Relaxed structures from a DFT study of these cases:
- C on O's site with added F near the interface of amorphous Al2O3 on amorphous InGaZnO4
- C on O's site near the interface of amorphous Al2O3 on amorphous InGaZnO4

They can include metastable forms and reference structures, such as a clean host or a free molecule. Learned potentials proposed many of the starting structures, and made any amorphous part.

A periodic cell (Al52CFGa20In20O157Zn20, charge +1), relaxed in r2SCAN:
271
Lattice="11 0 0 0 11 0 0 0 25.6374" pbc="T T T"
Ga 8.285 3.707 0.301
O 7.601 9.458 0.262
O 0.278 9.904 0.274
In 2.566 3.899 0.497
Zn 6.897 0.217 0.623
Zn 3.606 0.462 0.66
O 5.713 7.169 0.693
Ga 5.688 5.258 1.044
O 8.976 5.295 1.032
In 10.95 6.115 1.088
In 3.547 7.462 1.115
O 1.381 7.692 1.136
In 9.428 9.052 1.121
O 5.88 3.162 1.19
O 3.844 5.332 1.347
O 3.344 9.735 1.549
O 3.107 2.145 1.591
O 9.023 2.62 1.608
Zn 10.925 2.851 1.692
O 0.383 0.938 1.773
Zn 1.484 9.618 1.866
O 5.673 0.202 2.196
O 0.877 4.456 2.153
Ga 5.742 1.99 2.548
O 9.752 7.445 2.53
O 8.817 10.403 2.69
O 6.41 5.47 2.822
Zn 8.52 5.721 2.891
O 4.311 7.699 3.102
Ga 10.398 0.227 3.154
Ga 2.81 1.916 3.365
In 4.342 9.864 3.409
Zn 8.714 2.756 3.498
O 0.486 9.682 3.55
O 1.26 6.709 3.772
O 7.049 1.87 3.881
O 4.555 2.579 3.874
Zn 4.957 4.595 3.88
Ga 1.345 4.838 3.911
Ga 10.878 7.896 3.948
In 6.158 7.299 4.014
O 2.925 0.264 4.101
O 9.199 4.446 4.229
O 1.61 2.912 4.264
O 9.951 1.448 4.404
In 7.577 10.878 4.495
O 3.203 5.071 4.556
Zn 3.061 7.055 4.555
O 6.046 9.377 4.595
O 7.984 6.938 4.894
Zn 1.703 10.095 5.101
O 3.161 8.836 5.286
O 6.155 4.072 5.444
Ga 5.681 2.257 5.461
Zn 10.937 2.696 5.52
O 10.725 8.003 5.743
O 0.672 4.682 5.753
O 5.132 6.745 5.819
In 8.155 5.024 5.89
O 8.926 10.146 5.883
O 6.533 0.81 6.171
In 2.618 3.797 6.187
O 4.1 2.28 6.588
Zn 0.218 6.305 6.634
In 8.732 8.196 6.57
In 4.792 8.642 6.594
O 1.004 10.479 6.865
O 1.334 2.295 6.982
Zn 5.464 5.214 6.957
O 9.585 2.381 7.114
In 9.94 0.213 7.349
Zn 2.666 0.763 7.265
O 9.332 6.237 7.259
O 6.809 8.751 7.584
O 1.626 7.13 7.686
O 4.156 10.404 7.668
O 3.792 4.652 7.824
O 7.218 4.653 7.784
Ga 0.974 8.833 7.837
In 6.302 10.919 8.063
Ga 4.308 2.819 8.425
O 10.162 8.922 8.398
In 7.927 2.671 8.486
In 0.16 2.967 8.591
O 8.275 0.355 8.692
O 5.96 1.959 8.727
O 4.316 7.815 8.667
Zn 2.96 6.297 8.823
Zn 8.633 5.612 8.959
O 2.982 1.592 9.115
O 10.833 0.958 9.324
O 1.929 9.536 9.308
O 9.445 3.895 9.421
Ga 3.76 9.512 9.39
In 6.274 7.954 9.521
O 1.495 4.012 9.761
Zn 1.541 0.261 9.936
O 5.552 9.964 9.942
O 8.159 7.226 10.028
Ga 9.908 8.055 10.037
O 4.381 3.42 10.234
F 6.943 4.108 10.445
O 10.79 6.571 10.431
In 9.291 0.359 10.665
Zn 6.01 2.231 10.725
Ga 2.598 2.78 10.654
O 3.087 6.257 10.834
O 7.965 1.874 10.855
O 5.627 6.465 11.025
Ga 4.468 4.924 11.294
O 9.798 9.456 11.287
In 8.974 3.559 11.448
In 1.105 5.385 11.446
O 1.827 1.322 11.489
O 3.412 9.343 11.575
Zn 7.506 6.665 11.914
Ga 4.239 7.589 11.894
Zn 5.259 10.387 11.998
O 2.77 3.98 12.149
O 5.242 1.26 12.193
O 10.843 3.732 12.235
O 5.838 8.568 12.327
O 8.243 5.061 12.604
O 9.994 1.041 12.741
Ga 0.81 1.216 12.982
C 5.247 4.265 13.057
Ga 9.853 8.998 13.105
O 8.322 7.933 13.236
Ga 2.384 9.167 13.233
O 0.607 8.328 13.345
O 3.325 7.45 13.471
Ga 5.76 2.242 13.643
O 0.857 5.603 13.612
Zn 3.056 3.355 13.836
O 5.628 5.147 13.833
O 1.603 10.803 13.845
O 7.562 2.628 13.942
Ga 6.75 8.658 13.926
Al 0.135 4.06 13.988
O 6.529 10.448 14.136
O 1.187 2.591 14.202
Al 8.068 4.337 14.153
Al 0.698 7.036 14.569
O 9.57 10.04 14.598
In 9.118 1.143 14.72
O 9.606 3.922 14.862
O 3.188 9.336 15.054
O 7.588 5.667 15.184
Al 3.646 7.606 15.349
O 5.816 7.711 15.298
O 5.293 1.596 15.368
O 10.238 7.325 15.525
O 4.083 5.878 15.616
Al 2.004 10.509 15.615
Al 6.209 0.089 15.712
O 3.161 3.505 15.721
Al 5.824 5.821 15.708
O 1.942 6.93 15.759
Al 9.908 9.07 16.046
Al 1.319 2.542 16.106
O 0.782 4.312 16.056
Al 2.471 5.219 16.131
Al 8.724 6.628 16.163
O 7.842 0.49 16.273
O 2.285 1.097 16.261
O 10.537 1.962 16.304
O 8.264 8.369 16.431
O 0.541 9.747 16.371
Al 4.662 2.866 16.466
O 5.839 4.172 16.607
Al 9.854 3.64 16.701
O 5.578 9.871 16.817
Al 6.555 8.306 16.966
O 9.051 5.248 17.244
O 8.132 2.957 17.258
O 3.97 7.804 17.34
O 6.724 6.448 17.396
Al 7.316 4.512 17.565
O 2.774 10.282 17.687
Al 7.937 1.308 17.831
O 2.542 5.285 17.894
Al 4.235 9.427 17.875
O 4.306 2.076 17.958
O 1.556 2.637 18.045
Al 2.662 1.128 18.149
Al 1.032 9.66 18.09
Al 2.785 6.966 18.368
O 10.382 3.565 18.508
O 1.415 8.03 18.594
O 10.236 9.176 18.565
O 6.512 0.654 18.658
Al 1.189 4.38 18.68
O 6.756 8.576 18.741
O 9.372 0.913 18.779
Al 10.937 1.865 18.774
O 0.91 0.28 18.857
O 0.155 5.818 18.926
Al 9.482 5.127 19.225
Al 7.235 6.863 19.182
O 7.494 4.823 19.317
Al 10.737 7.518 19.307
O 8.977 6.922 19.356
Al 5.145 1.607 19.497
O 4.575 9.431 19.659
Al 9.509 10.37 19.66
Al 6.402 10.047 19.816
O 3.374 0.968 19.883
O 3.501 6.793 19.971
O 1.923 4.275 20.363
O 5.989 6.459 20.389
O 0.491 1.966 20.503
O 6.03 2.877 20.459
O 8.02 10.246 20.51
Al 1.004 0.233 20.76
Al 6.195 4.687 20.797
Al 4.871 7.827 20.772
O 5.596 0.431 20.89
O 9.801 4.75 20.941
O 2.107 9.809 20.865
Al 3.782 10.555 20.948
O 0.139 7.538 21.034
Al 2.986 5.524 21.078
O 10.465 10.42 21.1
Al 1.348 3.051 21.521
O 6.221 8.858 21.473
O 4.409 4.617 21.645
Al 6.631 1.72 21.825
Al 0.075 5.831 21.83
Al 1.702 8.214 21.804
O 3.637 8.256 22.045
Al 7.635 9.66 22.138
O 8.306 2.361 22.236
O 1.844 6.306 22.169
O 7.229 4.882 22.308
Al 8.916 4.219 22.399
O 2.727 2.489 22.531
O 1.03 0.504 22.558
O 0.435 3.996 22.653
O 3.889 10.962 22.753
Al 4.176 3.419 22.934
Al 10.634 10.266 22.895
O 7.024 0.134 23.014
O 9.084 9.091 22.99
O 5.646 2.458 23.122
O 9.794 5.963 23.093
Al 2.498 0.879 23.34
O 0.801 8.897 23.298
O 5.046 6.432 23.639
Al 6.604 5.757 23.724
Al 4.159 7.898 23.671
Al 5.378 10.812 23.71
Al 9.281 7.48 23.774
Al 8.718 1.712 23.858
O 10.017 0.531 24.195
O 9.326 3.536 24.207
O 7.592 7.165 24.219
Al 0.111 3.907 24.349
O 5.383 9.121 24.268
O 4.079 3.489 24.701
O 2.835 8.019 24.786
O 2.156 0.518 24.986
Al 5.725 2.637 25.016
Al 1.059 8.404 25.031
O 6.684 4.581 25.097
O 5.201 0.813 25.168
O 7.51 1.935 25.157
O 1.035 5.129 25.187
O 10.276 7.673 25.229
Al 6.567 8.21 25.234
O 0.585 2.564 25.385
Al 0.456 0.73 25.54

A periodic cell (Al52CFGa20In20O157Zn20, charge -1), relaxed in r2SCAN:
271
Lattice="11 0 0 0 11 0 0 0 25.6374" pbc="T T T"
Ga 8.289 3.699 0.284
O 7.597 9.454 0.255
O 0.285 9.899 0.269
In 2.558 3.887 0.483
Zn 6.879 0.211 0.605
Zn 3.621 0.448 0.661
O 5.721 7.166 0.706
Ga 5.684 5.249 1.045
O 8.963 5.286 1.035
In 10.94 6.104 1.088
In 3.544 7.451 1.118
O 1.373 7.68 1.135
In 9.425 9.046 1.117
O 5.859 3.152 1.183
O 3.836 5.325 1.324
O 3.341 9.713 1.544
O 3.096 2.138 1.584
O 9.021 2.611 1.594
Zn 10.923 2.842 1.69
O 0.379 0.929 1.764
Zn 1.484 9.607 1.868
O 5.619 0.204 2.146
O 0.867 4.45 2.152
Ga 5.726 1.978 2.543
O 9.75 7.432 2.526
O 8.818 10.388 2.679
O 6.394 5.451 2.822
Zn 8.507 5.714 2.902
Ga 10.398 0.209 3.145
O 4.298 7.674 3.102
Ga 2.795 1.903 3.359
In 4.339 9.843 3.413
Zn 8.694 2.732 3.483
O 0.484 9.664 3.55
O 1.266 6.695 3.769
O 7.037 1.831 3.867
O 4.541 2.551 3.874
Zn 4.949 4.572 3.894
Ga 1.333 4.82 3.918
Ga 10.877 7.875 3.948
In 6.149 7.287 4.021
O 2.901 0.24 4.068
O 1.582 2.89 4.249
O 9.189 4.417 4.216
O 9.929 1.428 4.386
O 6.07 9.365 4.539
In 7.59 10.863 4.519
O 3.189 5.04 4.558
Zn 3.065 7.032 4.572
O 7.977 6.897 4.886
Zn 1.706 10.08 5.112
O 3.182 8.833 5.276
O 6.148 4.036 5.431
Ga 5.655 2.225 5.48
Zn 10.914 2.656 5.528
O 10.704 7.961 5.735
O 0.657 4.664 5.751
O 5.106 6.724 5.809
In 8.163 4.984 5.893
O 8.935 10.117 5.889
O 6.505 0.769 6.178
In 2.596 3.768 6.202
O 4.081 2.254 6.593
In 8.722 8.165 6.584
Zn 0.215 6.283 6.665
In 4.753 8.595 6.657
Zn 5.459 5.187 6.949
O 1.002 10.442 6.866
O 1.308 2.256 6.959
O 9.56 2.343 7.106
Zn 2.652 0.733 7.302
O 9.325 6.205 7.263
In 9.931 0.171 7.387
O 6.792 8.699 7.579
O 1.658 7.115 7.661
O 4.14 10.37 7.71
O 3.789 4.633 7.801
O 7.203 4.625 7.757
Ga 0.976 8.803 7.864
In 6.279 10.898 8.104
Ga 4.288 2.814 8.45
O 10.152 8.903 8.383
In 7.918 2.634 8.52
In 0.149 2.955 8.587
O 8.261 0.314 8.706
O 5.937 1.953 8.74
O 4.3 7.772 8.688
Zn 2.935 6.225 8.869
Zn 8.586 5.576 8.964
O 2.949 1.605 9.105
O 10.823 0.942 9.315
O 1.912 9.533 9.312
O 9.443 3.881 9.4
In 6.272 7.891 9.542
Ga 3.746 9.459 9.465
O 1.514 4.063 9.646
O 5.573 9.895 9.947
Zn 1.542 0.26 9.951
O 8.178 7.195 10.031
Ga 9.895 8.056 10.049
O 4.351 3.445 10.245
F 7.014 4.191 10.382
O 10.919 6.651 10.36
In 9.305 0.39 10.714
Ga 2.551 2.833 10.661
O 7.929 1.886 10.79
Zn 5.96 2.304 10.78
O 3.123 6.249 10.858
O 5.653 6.426 11.064
O 9.787 9.46 11.287
In 1.105 5.398 11.43
O 1.817 1.338 11.468
In 8.899 3.562 11.451
Ga 4.481 4.858 11.471
O 3.406 9.307 11.534
Ga 4.227 7.547 11.892
Zn 7.479 6.608 11.969
Zn 5.299 10.333 12.015
O 10.829 3.689 12.085
O 2.583 3.997 12.127
O 5.264 1.165 12.161
O 5.805 8.526 12.375
O 8.485 5.147 12.629
O 10.037 1.038 12.714
Ga 0.858 1.297 13.001
C 5.21 4.072 13.137
Ga 9.844 9.026 13.116
O 8.32 7.956 13.232
Ga 2.363 9.168 13.222
O 0.589 8.33 13.371
Ga 5.83 2.236 13.546
O 3.284 7.465 13.458
O 0.752 5.587 13.644
Al 10.996 4.033 13.807
O 1.615 10.824 13.817
O 7.671 2.589 13.857
Zn 3.379 3.843 13.864
O 6.118 4.897 13.868
Ga 6.756 8.645 13.955
Al 7.941 4.406 14.13
O 1.055 2.666 14.247
O 6.535 10.427 14.151
Al 0.66 7.027 14.599
O 9.575 10.09 14.594
In 9.151 1.225 14.725
O 9.58 3.957 14.864
O 3.165 9.331 15.056
O 5.342 1.635 15.332
O 7.671 5.722 15.301
Al 3.641 7.596 15.322
O 5.8 7.674 15.296
Al 5.823 5.739 15.475
O 4.058 5.838 15.462
O 10.246 7.381 15.595
Al 1.993 10.533 15.584
Al 6.23 0.119 15.705
O 3.065 3.518 15.787
O 1.938 6.921 15.765
Al 9.893 9.128 16.048
Al 1.327 2.591 16.092
Al 2.467 5.228 16.176
O 7.86 0.525 16.273
O 2.263 1.107 16.252
Al 8.746 6.684 16.269
O 10.533 1.988 16.366
Al 4.649 2.894 16.412
O 0.756 4.353 16.4
O 8.251 8.434 16.443
O 0.539 9.785 16.369
O 5.797 4.236 16.617
Al 9.878 3.696 16.708
O 5.59 9.878 16.806
Al 6.543 8.284 16.976
O 8.109 3.023 17.256
O 9.093 5.289 17.32
O 3.989 7.806 17.322
Al 7.301 4.605 17.539
O 6.802 6.499 17.479
O 2.783 10.299 17.698
Al 7.949 1.367 17.813
O 4.324 2.077 17.914
O 2.622 5.324 17.928
Al 4.243 9.441 17.853
Al 2.676 1.147 18.122
O 1.567 2.608 18.09
Al 1.037 9.676 18.078
Al 2.807 6.998 18.379
Al 1.163 4.4 18.538
O 10.363 3.565 18.557
O 1.433 8.056 18.603
O 10.238 9.18 18.561
O 6.529 0.685 18.657
O 9.363 0.931 18.784
Al 10.943 1.876 18.76
O 6.761 8.616 18.761
O 0.89 0.264 18.88
O 0.168 5.843 18.934
Al 9.492 5.132 19.228
Al 7.259 6.905 19.217
O 7.486 4.84 19.335
Al 10.749 7.532 19.314
O 8.995 6.946 19.421
Al 5.152 1.636 19.462
Al 9.517 10.388 19.646
O 4.581 9.454 19.655
Al 6.413 10.093 19.792
O 3.396 0.993 19.863
O 3.517 6.835 19.984
O 1.907 4.297 20.316
O 6.008 6.499 20.428
O 0.478 1.953 20.52
O 6.02 2.899 20.451
O 8.027 10.262 20.509
Al 0.99 0.232 20.762
Al 6.214 4.712 20.771
Al 4.88 7.86 20.779
O 5.608 0.457 20.886
O 2.122 9.826 20.879
Al 3.789 10.587 20.926
O 9.804 4.763 20.952
Al 2.98 5.525 21.034
O 0.158 7.554 21.042
O 10.458 10.408 21.105
Al 1.353 3.078 21.469
O 6.21 8.895 21.509
O 4.406 4.635 21.632
Al 6.624 1.75 21.799
Al 0.089 5.834 21.815
Al 1.721 8.217 21.802
O 3.641 8.263 22.061
Al 7.647 9.677 22.129
O 8.301 2.367 22.223
O 1.86 6.305 22.159
O 7.232 4.884 22.31
Al 8.918 4.218 22.391
O 2.723 2.489 22.501
O 1.025 0.482 22.574
O 0.456 3.998 22.643
O 3.897 10.976 22.739
Al 4.168 3.426 22.906
Al 10.638 10.254 22.894
O 7.049 0.151 23.025
O 9.082 9.088 22.994
O 5.646 2.474 23.109
O 9.816 5.965 23.1
Al 2.499 0.886 23.328
O 0.802 8.884 23.304
Al 6.604 5.752 23.722
O 5.051 6.435 23.673
Al 4.159 7.897 23.678
Al 5.386 10.809 23.687
Al 8.691 1.685 23.836
Al 9.284 7.476 23.769
O 10.006 0.523 24.196
O 9.326 3.53 24.195
O 7.597 7.156 24.222
Al 0.111 3.902 24.33
O 5.378 9.125 24.279
O 4.066 3.485 24.68
O 2.834 8.011 24.793
O 2.168 0.526 24.982
Al 5.715 2.639 25.001
Al 1.058 8.395 25.033
O 5.198 0.814 25.141
O 6.68 4.574 25.096
O 7.502 1.939 25.15
O 1.025 5.122 25.186
O 10.268 7.671 25.233
Al 6.564 8.201 25.231
O 0.584 2.561 25.377
Al 0.46 0.726 25.528

A periodic cell (Al52CFGa20In20O157Zn20, charge +2, net moment 1 μB), relaxed in r2SCAN:
271
Lattice="11 0 0 0 11 0 0 0 25.6374" pbc="T T T"
Ga 8.303 3.69 0.27
O 7.611 9.45 0.261
O 0.308 9.901 0.271
In 2.604 3.891 0.476
Zn 6.919 0.217 0.615
O 5.705 7.151 0.641
Zn 3.648 0.452 0.658
Ga 5.717 5.247 1.006
O 9.008 5.285 0.967
In 10.98 6.109 1.094
In 3.566 7.453 1.129
In 9.444 9.048 1.114
O 5.926 3.166 1.164
O 1.405 7.686 1.156
O 3.878 5.308 1.386
O 3.352 9.73 1.547
O 3.158 2.151 1.584
O 9.035 2.62 1.597
Zn 10.939 2.858 1.674
O 0.423 0.947 1.761
Zn 1.497 9.611 1.873
O 5.645 0.227 2.149
O 0.883 4.459 2.165
Ga 5.706 2.007 2.523
O 9.757 7.437 2.528
O 8.817 10.401 2.679
O 6.445 5.514 2.777
Zn 8.528 5.709 2.805
Ga 10.402 0.234 3.106
O 4.358 7.735 3.098
Ga 2.811 1.935 3.351
In 4.358 9.903 3.393
Zn 8.69 2.789 3.474
O 0.482 9.691 3.547
Zn 4.923 4.654 3.795
O 1.26 6.725 3.795
O 7.013 1.877 3.878
O 4.55 2.62 3.864
Ga 1.334 4.851 3.924
In 6.21 7.356 3.956
Ga 10.87 7.907 3.956
O 2.941 0.292 4.1
O 9.171 4.487 4.191
O 1.604 2.912 4.259
O 9.896 1.441 4.354
In 7.668 10.976 4.546
O 3.194 5.09 4.567
Zn 3.076 7.076 4.552
O 6.072 9.495 4.629
O 7.999 7.041 4.896
Zn 1.717 10.12 5.084
O 3.177 8.86 5.263
Ga 5.708 2.353 5.442
O 6.152 4.167 5.353
Zn 10.967 2.625 5.486
O 0.658 4.667 5.752
In 8.122 5.114 5.829
O 5.175 6.791 5.751
O 10.72 8.02 5.76
O 8.916 10.178 5.95
In 2.619 3.808 6.197
O 6.78 1.144 6.363
In 4.888 8.704 6.48
O 4.162 2.339 6.603
Zn 0.18 6.285 6.617
In 8.723 8.224 6.588
O 0.998 10.488 6.842
Zn 5.434 5.255 6.888
O 1.362 2.287 6.972
O 9.657 2.306 7.04
Zn 2.676 0.816 7.25
O 9.295 6.251 7.263
In 9.957 0.168 7.447
O 4.206 10.473 7.532
O 6.815 8.841 7.622
O 7.18 4.653 7.714
O 1.581 7.129 7.66
O 3.808 4.685 7.823
Ga 0.934 8.827 7.763
In 7.841 2.619 8.121
In 6.308 10.977 8.114
O 10.126 8.949 8.38
Ga 4.338 2.874 8.465
O 4.333 7.808 8.533
In 0.104 2.931 8.566
Zn 2.942 6.318 8.747
O 8.272 0.449 8.779
O 5.947 1.99 8.857
Zn 8.641 5.562 8.962
O 3.017 1.629 9.117
Ga 3.732 9.509 9.13
O 1.933 9.555 9.223
O 9.283 3.737 9.325
O 10.863 0.936 9.383
In 6.21 7.962 9.52
O 1.455 4.046 9.623
O 5.393 9.966 9.916
Zn 1.59 0.243 9.998
O 8.052 7.197 10.032
Ga 9.79 8.068 9.999
O 4.362 3.517 10.307
O 10.579 6.494 10.292
F 6.885 4.184 10.515
Ga 2.542 2.847 10.599
O 2.983 6.407 10.741
In 9.287 0.438 10.754
Zn 5.991 2.317 10.836
O 5.533 6.593 11.193
O 7.815 1.744 11.263
Ga 4.241 5.086 11.306
In 0.997 5.43 11.299
O 9.714 9.44 11.258
In 8.806 3.543 11.367
O 1.932 1.351 11.513
O 3.209 9.433 11.639
Zn 4.864 10.562 11.828
Ga 4.186 7.776 11.942
O 10.744 3.7 12.005
O 2.595 4.118 12.025
Zn 7.484 6.619 11.975
O 5.181 1.356 12.376
O 5.652 8.897 12.465
O 8.225 5.014 12.664
O 10.106 0.984 12.751
Ga 0.895 1.229 12.995
Ga 9.787 8.953 13.064
C 4.908 4.319 13.191
O 8.161 8.001 13.23
O 0.557 8.298 13.285
Ga 2.284 9.184 13.289
O 0.752 5.567 13.506
O 3.255 7.434 13.458
Al 10.977 4.032 13.712
Zn 2.993 3.538 13.77
O 5.926 4.12 13.764
Ga 6.229 1.342 13.86
O 1.577 10.825 13.927
Ga 6.648 8.84 13.99
O 7.746 2.395 14.07
O 1.146 2.713 14.158
Al 7.951 4.205 14.189
Al 0.683 6.98 14.492
O 6.592 10.618 14.529
O 9.556 9.976 14.553
In 9.296 1.061 14.797
O 9.618 4.062 14.825
O 3.137 9.3 15.076
O 7.443 5.604 15.186
Al 3.626 7.584 15.311
O 10.22 7.31 15.417
O 5.801 7.776 15.352
O 4.131 5.835 15.45
O 5.433 1.619 15.556
O 3.119 3.507 15.709
O 1.935 6.854 15.684
Al 2.003 10.499 15.69
Al 5.796 5.902 15.943
Al 8.723 6.581 16.024
Al 9.888 9.042 16.012
Al 1.337 2.579 16.101
Al 2.492 5.205 16.145
Al 6.347 0.256 16.345
O 2.268 1.109 16.271
O 10.572 2.009 16.251
O 0.787 4.333 16.335
O 8.146 0.358 16.447
O 8.28 8.303 16.427
O 0.496 9.741 16.396
Al 4.646 2.904 16.488
Al 9.944 3.732 16.654
O 5.786 4.225 16.752
Al 6.605 8.311 17.027
O 5.583 9.819 16.992
O 8.217 3.024 17.105
O 9.054 5.312 17.215
O 3.924 7.734 17.323
O 6.68 6.469 17.457
Al 7.361 4.504 17.555
O 2.747 10.257 17.668
Al 8.128 1.446 17.824
O 2.633 5.277 17.898
Al 4.173 9.345 17.909
O 4.18 2.163 17.976
O 1.528 2.603 18.097
Al 0.99 9.651 18.118
O 6.465 0.99 18.197
Al 2.639 1.129 18.16
Al 2.767 6.939 18.413
O 10.349 3.565 18.521
Al 1.19 4.385 18.567
O 1.417 8.025 18.605
O 10.234 9.17 18.63
O 6.834 8.525 18.799
O 0.898 0.268 18.893
O 9.39 0.99 18.93
Al 10.966 1.902 18.868
O 0.179 5.823 18.899
Al 9.521 5.113 19.243
Al 7.271 6.807 19.221
O 7.534 4.793 19.308
Al 10.738 7.505 19.336
Al 5.172 1.616 19.38
O 9 6.887 19.432
O 4.568 9.304 19.692
Al 9.513 10.38 19.696
O 3.42 0.891 19.85
O 3.492 6.765 20.008
Al 6.386 9.8 19.968
O 1.907 4.268 20.322
O 6.051 2.841 20.424
O 5.996 6.409 20.396
O 8.019 10.183 20.514
O 0.509 1.938 20.576
O 5.731 0.382 20.667
Al 0.995 0.2 20.792
Al 6.202 4.637 20.783
Al 4.849 7.723 20.84
O 2.087 9.762 20.851
Al 3.753 10.482 20.905
O 9.842 4.718 20.955
Al 2.978 5.469 21.072
O 0.159 7.5 21.057
O 10.448 10.416 21.149
Al 1.386 3.063 21.511
O 6.244 8.781 21.524
O 4.419 4.575 21.618
Al 6.666 1.676 21.762
Al 1.711 8.174 21.821
Al 0.107 5.795 21.851
O 3.634 8.266 22.071
O 8.33 2.331 22.215
O 1.877 6.278 22.187
Al 7.682 9.621 22.169
O 7.247 4.852 22.287
Al 8.929 4.19 22.386
O 2.753 2.462 22.511
O 1.076 0.433 22.585
O 0.503 4.004 22.664
O 3.958 10.97 22.672
Al 4.206 3.381 22.906
Al 10.664 10.237 22.928
O 7.016 0.102 22.957
O 9.114 9.067 23.03
O 5.671 2.411 23.075
O 9.82 5.93 23.115
Al 2.551 0.855 23.318
O 0.819 8.854 23.315
O 5.075 6.434 23.558
Al 6.627 5.751 23.688
Al 4.172 7.885 23.685
Al 5.399 10.802 23.695
Al 8.766 1.712 23.84
Al 9.312 7.446 23.792
O 10.049 0.523 24.201
O 9.364 3.511 24.184
O 7.61 7.155 24.207
Al 0.144 3.914 24.347
O 5.392 9.117 24.266
O 4.122 3.486 24.674
O 2.857 7.991 24.806
O 2.212 0.517 24.974
Al 5.761 2.625 24.977
Al 1.084 8.386 25.046
O 5.226 0.81 25.141
O 7.538 1.92 25.127
O 6.706 4.57 25.057
O 1.074 5.128 25.197
O 10.299 7.66 25.249
Al 6.586 8.205 25.218
O 0.624 2.565 25.379
Al 0.505 0.729 25.525
